First-principles data

crystal  symmetry  functional  energy of mixing from SiGe and SiC in the P63mc structure [meV/atom]
monoclinic Si₂GeC  Cm, No. 8  PET-MAD-S 1.6 (machine-learned potential)  443.4